DFT results

| Compound | Space group | System | Functional | Remark | Result |
|---|---|---|---|---|---|
| (Ba$_{0.75}$Ca$_{0.25}$)$_2$CuO$_3$ | Immm | random-alloy phase | HSE06 hybrid DFT | - | calculated band gap 2.6 eV |
| orthorhombic ordered Rb$_{0.5}$Li$_{0.5}$Br | Cmcm | (130) slab, outermost layer Li, subsurface Rb | r2SCAN+rVV10 | - | surface energy γ 0.2 J/m^2 |
| Ruddlesden–Popper Ru$_3$Sr$_4$O$_{10}$ | Cmce | (001) slab, outermost layer 3 O, subsurface Sr$_4$Ru$_3$O$_4$ | r2SCAN meta-GGA | - | outward shift δz of outer O atoms with respect to mid-slab -0.11 Å |
| orthorhombic Be$_2$CdSe$_3$ | Fdd2 | Cd$_{Se}$, on the 16b lattice site at 0.03, 0.42, 0.62 | r2SCAN with HSE06 band edges | - | 0–0 transition energy for electron capture starting from charge state +2 1.69 eV; reorganization energy for electron capture by the q = +2 defect 0.48 eV; mean energy of the phonons coupled to electron capture by a center of charge +2 26 meV; classical ΔE$_b$ for nonradiative electron capture at charge +2 0.75 eV; PL peak position for radiative electron capture by the +2 charge state 1.21 eV; full width at half maximum of the emission band at 300 K for electron capture at charge +2 0.39 eV |
| zinc-blende BAs | - | sulfur interstitial migration, net charge 0 | RPA+ on HSE06's orbitals | this method missed its lab check | barrier to long-range migration in 3D 1.11 eV |
| monoclinic Cu$_3$PSe$_3$S | Cm | Cu$_{i}$ | DD-RSH-CAM | - | charge-state transition level (0/+1) referenced to the VBM 1.27 eV; charge-state transition level (0/+1) under the CBM 0.03 eV |
| cubic C | Fd-3m | Si$_{C}$-Si$_{C}$ complex | HSE06 hybrid DFT | shallow levels aren't counted | highest stable charge state q$_{max}$ 1 e; q$_{min}$ (most negative stable charge) -2 e |
| natisite-type TiNa$_2$GeO$_5$ | - | (001) slab, outermost layer a half-occupied layer of Na, subsurface O | r2SCAN meta-GGA | - | surface energy γ 0.7 J/m^2 |
| tetragonal HfBa$_2$O$_4$ | I4/mmm | Al$_{Hf}$ | HSE06 hybrid DFT | - | charge-state transition level (−1/0) referenced to the VBM 0.79 eV; charge-state transition level (−1/0) under the CBM 4.07 eV |
| Sr3CrTi2O9 | P-3m1 | (0001) surface, ending in O (out of SrO3) over Ti, SrO3 and Ti and, on the other side, ending in SrO2 (out of SrO3) over Cr | r2SCAN meta-GGA | - | mean surface energy γ 1.51 J/m^2; half the trace of the mean surface stress tensor (tensile positive) -1.8 N/m |
| tetragonal Ba$_4$P$_2$O | I4/mmm | (112) slab, outermost layer a half-occupied layer of Ba, subsurface Ba, from the bulk band edges | HSE06 hybrid DFT | - | E$_{vac}$ − E$_{CBM}$ 1.1 eV |
| cubic IrBaP | P2$_1$3 | Sc at infinite dilution | r2SCAN meta-GGA | it replaces Ba; with a chemical potential of -1.49 eV for the replaced atom | enthalpy of dissolution of the solute from its elemental form -0.51 eV |